[PBEsol on rescaled r2SCAN geometries] TiAlN2 in I41/amd, B trapped at a vacancy of Ti, B next to 3 N, one Al atom moved from its own site to a site of Ti (remark: not checked against measurements; the lone vacancy reconstructs, with one Al atom moved from its own site to a site of Ti): ZPE-uncorrected E_bind(B_i–vacancy) with attraction taken as positive = 4.09 eV, zero-point-corrected vacancy binding energy E_bind of interstitial B (ZPE from r2SCAN, positive when binding is favorable) = 4.10 eV